Simulation summary

When ScTc (Pm-3m, #221) is calculated with r²SCAN, the volume is 16.9 Å³/atom.